Calculated properties

NbMoSi<sub>4</sub> [C2/m, No. 12]
functional: optB88-vdW
remark: doubtful: it includes the strain energy of another functional's geometry
formation energy: -0.3 eV per atom

TaNbV<sub>2</sub>C<sub>2</sub> [P3m1, No. 156]
functional: r2SCAN
formation energy: -0.6 eV per atom

YScAlN<sub>3</sub> [C2/m, No. 12]
functional: MACE-MPA-0 (machine-learned potential)
formation energy: -1.5 eV per atom

Na<sub>4</sub>AgI<sub>5</sub> [Immm, No. 71]
functional: HSE06
formation energy: -1.3 eV per atom

ZrSSe [P-3m1]
functional: rVV10
formation energy: -1.5 eV per atom

Y<sub>2</sub>ScInO [P4/mmm, No. 123]
functional: optB88-vdW
formation energy: -1.6 eV per atom

Ti<sub>4</sub>Zr [I4/m, No. 87]
functional: PBEsol
formation energy: 0.1 eV per atom

Be<sub>2</sub>Ti [P6/mmm, No. 191]
functional: LDA
formation energy: -0.1 eV per atom

Au<sub>2</sub>AgAl [P4/mmm, No. 123]
functional: r2SCAN
formation energy: -0.2 eV per atom

VRhGa [I4mm, No. 107]
functional: PBEsol
formation energy: -0.5 eV per atom

LiFe2SiP [I4mm]
functional: PBEsol
formation energy: -0.5 eV per atom

MgYScPd2 [I-4m2]
functional: AM05
remark: doubtful: it includes the strain energy of another functional's geometry
formation energy: -0.6 eV per atom